zinc-blende GaAs (F-43m); perturbation theory (r2SCAN); high-frequency dielectric constant used as input to AMSET 11.6
Cu2Ga2Te3Se (C2, no. 5); perturbation theory (r2SCAN); high-frequency dielectric constant used as input to AMSET 11.2
Bi2CuSe3Cl (C2/m, no. 12), temperature: 900, bands: hse06, carriers: electrons, doping: 19; perturbation theory (r2SCAN); high-frequency dielectric constant used as input to AMSET 12.2
MgZn2O3 (Cmc21, no. 36); perturbation theory (r2SCAN); high-frequency dielectric constant used as input to AMSET 3.6
Bi4SnTe7 (P-3m1, no. 164); perturbation theory (r2SCAN); high-frequency dielectric constant used as input to AMSET 27.2
Mg2NF (I41/amd); perturbation theory (r2SCAN); high-frequency dielectric constant used as input to AMSET 3.4
ZnBeTe2 (P-4m2); perturbation theory (r2SCAN); high-frequency dielectric constant used as input to AMSET 7.3
Ga2SiSe (I-42d, no. 122); perturbation theory (r2SCAN); high-frequency dielectric constant used as input to AMSET 11.0
CuNiSbS3 (P212121, no. 19); perturbation theory (r2SCAN); high-frequency dielectric constant used as input to AMSET 19.6
AgInTeSe (I212121), temperature: 300, bands: hse06, carriers: electrons, doping: 19; perturbation theory (r2SCAN); high-frequency dielectric constant used as input to AMSET 9.1
RbK2Ag3As2 (R-3m, no. 166), temperature: 600, bands: hse06, carriers: holes, doping: 19; perturbation theory (r2SCAN); high-frequency dielectric constant used as input to AMSET 7.3
Li2PtO2 (Immm, no. 71); perturbation theory (r2SCAN); high-frequency dielectric constant used as input to AMSET 5.0